{"compound": "Cs3Pb2MgF9", "space_group": "P-3m1", "method": "r²SCAN shifted to the HSE06 gap", "direct absorption edge (α = 1 μm⁻¹) [eV]": 5.79, "calculated onset–gap separation (E_onset − E_gap) [eV]": 0.34, "direct absorption edge (α = 10 μm⁻¹) [eV]": 5.88, "direct-transition absorption coefficient α(589 nm) [per μm]": 0.00, "ideal solar cell efficiency η (thickness L = 0.5 μm, direct absorption) [%]": 0.0}
{"compound": "ZnPt₅Mn₂", "space_group": "Pbam", "method": "r2SCAN", "remark": "metallic, and in good metals electrons carry most of the heat", "bulk-to-shear modulus ratio": 2.55, "longitudinal wave velocity [km s⁻¹]": 4.42, "shear wave velocity [km s⁻¹]": 2.24, "average elastic wave velocity vm [km s⁻¹]": 2.51, "θD [K]": 305, "glass limit of κ_lat [W/m·K]": 0.82}